Calculated properties

| formula | system | theory | remark | initial-state O 1s binding-energy shift (relative to its element's mean in the defect-free film) [eV] | initial-state O 1s binding-energy shift (relative to the same atom without the defect) [eV] |
|---|---|---|---|---|---|
| amorphous In-Ga-Zn oxide (In:Ga:Zn = 5:1:3) | O atom (bonded to 1 In, 1 Ga and 2 Zn; 3.94 Å from the defect) at interstitial H (charge +1; as a hydroxyl; nearest metals In at 2.6 Å, In at 2.6 Å, In at 2.7 Å, In at 2.7 Å and In at 2.8 Å) | DFT (r2SCAN) | not checked against measurements; a learned potential made the glass; without the cell's charged background, about 0.2 eV higher per unit of positive charge; with the core hole its sign may differ | 0.17 | -0.01 |
| amorphous In-Ga-Zn oxide (In:Ga:Zn = 1:4:1) | O atom (bonded to 2 Ga and 1 Zn; 4.00 Å from the defect) at an O vacancy (charge 0; the missing O was bonded to 1 In, 1 Ga and 1 Zn; nearest metals Ga at 1.5 Å, In at 1.6 Å, Zn at 2.2 Å, Ga at 3.3 Å and Ga at 3.6 Å) | DFT (r2SCAN) | not checked against measurements; a learned potential made the glass; with the core hole its sign may differ | 0.08 | -0.10 |